Simulation summary

- Ga-I, +1.8% shear strain between [010] and [001]: PBEsol mean distance to the nearest neighbour 2.482 Å, shortest distance from Ga to its first shell of neighbours 2.476 Å, longest distance from Ga to its first shell of neighbours 2.775 Å